Simulation summary

rev-vdW-DF2 gives NH3 adsorbed on Rh(111) precovered with 2.5 Me-amd per nm² (1.57 nm² cell, Me-amd: N,N'-dimethylacetamidinate) a shortest N–Rh bond length between adsorbate and surface of 2.14 Å and a length of the longest N-H bond within the adsorbed species of 1.03 Å.